Simulation summary

## near-interface O vacancy with added NH, for a-SiO$_{2}$ on a-InGaZnO$_{4}$, at a depth of 0.7 Å in amorphous InGaZnO$_{4}$ from interface 2
hybrid DFT (HSE06) results
remark: one site in one model; shallow levels aren't counted
stable charge state q at E$_{F}$ = E$_{V}$ (amorphous InGaZnO$_{4}$): 2 e
equilibrium charge state at E$_{F}$ = E$_{C}$ in a-InGaZnO$_{4}$: 0.00 e

## near-interface O vacancy with added NH, for a-Al$_{2}$O$_{3}$ on a-InGaZnO$_{4}$, at a depth of 1.5 Å in amorphous InGaZnO$_{4}$ from interface 1
TASK results
remark: one site in one model; shallow levels aren't counted; the passivant doesn't stay bonded at the defect; includes a wider rearrangement of the stack; a more oxidized form may be more stable
stable charge state q at E$_{F}$ = E$_{V}$ (amorphous InGaZnO$_{4}$): 6 e